Calculated properties

With r²SCAN, we obtain for hexagonal HfCo6Ge6 [P6/mmm, #191] (-0.8% biaxial strain parallel to (10-10)) a density of states N(E) averaged over approximately EF ± 0.4 eV of 0.556 states/eV per atom, an energy difference ΔE with respect to the unstrained lattice of 2.249 meV atom⁻¹ and a ⟨σ∥⟩ (tension positive) of -3.576 GPa.
With r2SCAN+rVV10, we obtain for Li3Ag2Cu [Amm2] a V/N of 15 A^3/atom.
With GGA-PBEsol, we obtain for tetragonal Au2ZnSnS4 [P-42c, #112] an E_form of -0.2 eV/atom.
With rev-vdW-DF2, we obtain for LiH3NCl [P21] an electron effective mass m* of 0.52 m_0.
Calculations on tetragonal PtRh4 [I4/m, #87] with vdW-DF3-opt2 (remark: without LO-TO splitting) yield a highest phonon wavenumber at q = 0 (without LO–TO splitting) of 213 cm^-1.
Calculations on tetragonal Mn2Rh5Cu [I4/mmm, #139] (at p = 4 GPa) with GGA-PBEsol (remark: not the ground state) yield a magnetic moment of 0.0 μB/atom.
With LDA, we obtain for tetragonal Sc2Pd3Ag [P4mm, #99] (ε_biax = +2% in the (001) plane, all other strains zero) a density of states N(E) averaged over approximately EF ± 0.2 eV of 0.595 states/eV per atom.
Calculations on orthorhombic In2GaP2As [Immm, #71] (at p = 10 GPa) with HSE yield a calculated bandgap energy of 0.0 eV.
Calculations on Ba4NiAu [C2/m] with LDA yield an E_form of -0.1 eV/atom.
With MACE-MPA-0 (machine-learned potential), we obtain for rhombohedral Fe3CoSi4 [R3, #146] an arithmetic mean of the Voigt and Reuss shear moduli of 134.1 GPa, an aggregate Young's modulus Y (VRH) of 330.7 GPa, a second-order elastic constant C11 of 379.1 GPa, a second-order elastic constant C12 of 108.1 GPa, a second-order elastic constant C13 of 119.8 GPa and a second-order elastic constant C33 of 403.6 GPa.
Calculations on GeSiC2 [Pmm2] with r²SCAN yield an E_form of 0.7 eV/atom.
Calculations on monoclinic FeSn [C2/m, #12] (ferromagnetic) with BEEF-vdW yield a magnetic moment of 0.9 μB/atom.
With rev-vdW-DF2, we obtain for trigonal MoReS3Se [P3m1, #156] a magnetic moment of 0.1 μB/atom.
With LDA, we obtain for BaSnS3 [Pm-3m] (at 12 GPa) a bulk elastic modulus of 122 GPa.
With GAM, we obtain for tetragonal CaAg2Se4 [I4_1/a, #88] a density of states N(E) averaged over approximately EF ± 0.4 eV of 0.376 states/eV per atom.
Calculations on tetragonal Fe6GaTl [P4/mmm, #123] with LAK yield a density of states N(E) averaged over approximately EF ± 0.2 eV of 0.506 states/eV per atom, a spin polarisation in the vicinity of the Fermi level of -42.66 % and a maximum site-projected spin moment of 2.851 μ_B.
With HSE, we obtain for monoclinic Mn2Fe3Co2 [Cm, #8] a calculated bandgap energy of 0.0 eV.
Calculations on trirutile CuTa2O6 with HLE17 yield a magnetic moment of 0.1 μB/atom.
Calculations on SrRuO3 [I4/mcm] with vdW-DF-C09 yield a magnetic moment of 0.3 μB/atom. In the lab, SrRuO3 (perovskite) shows a saturation moment per atom of 0.32 μB (approximate, ground state).
Calculations on orthorhombic Ca2LaPt2PdGe3 [Amm2, #38] (constrained to the Ca2LaPt2PdSn3 lattice) with r²SCAN yield a bulk elastic modulus of 6 GPa.
Calculations on hexagonal Zr2FeZn3 [P6_3/mmc, #194] with GGA-PBEsol yield a density of states N(E) averaged over approximately EF ± 0.4 eV of 0.936 states/eV per atom, a spin polarisation in the vicinity of the Fermi level of -16.12 %, an arithmetic mean of the Voigt and Reuss shear moduli of 61.60 GPa, an aggregate Young's modulus Y (VRH) of 158.8 GPa, a second-order elastic constant C11 of 187.0 GPa and a second-order elastic constant C12 of 97.62 GPa.
Calculations on Mg2CrTaN4 [P2/m] with TASK yield a magnetic moment of 0.0 μB/atom.
With rVV10, we obtain for trigonal TiWS2Se2 [P-3m1, #164] (+1% biaxial strain parallel to (0001)) a V/N of 21 A^3/atom.
Calculations on cubic SeF6 [Im-3m, #229] (at p = 6 GPa) with GW (G₀W₀@HSE06) yield a calculated minimum direct band gap of 10.61 eV.